With rev-vdW-DF2, we obtain for the reaction Ru(EtCp)(dmpd)* → Ru(dmpd)* + (EtCp)* on Ru(0001) precovered with 7.5 O per nm² (1.59 nm² cell, dmpd: 2,4-dimethylpentadienyl) (remark: DFT didn't follow the whole path) a dTS(Ru-C), breaking bond of 2.08 Å, an abs(ν_imag) at the TS, rigid slab of 46 cm⁻¹, a net atomic Bader charges summed over the adsorbate in the transition state of 0.52 e and a ΔE_ZPE‡ for the forward reaction of -0.07 eV.

With rev-vdW-DF2, we obtain for the reaction Ru(dmbd)(CO)3* → Ru(dmbd)(CO)2* + CO* on Al-terminated RuAl(100) (dmbd: 2,3-dimethylbutadiene) a dTS(Ru-C), breaking bond of 2.67 Å, an abs(ν_imag) at the TS, rigid slab of 24 cm⁻¹, a net atomic Bader charges summed over the adsorbate in the transition state of -2.58 e and a ΔE_ZPE‡ for the forward reaction of -0.05 eV.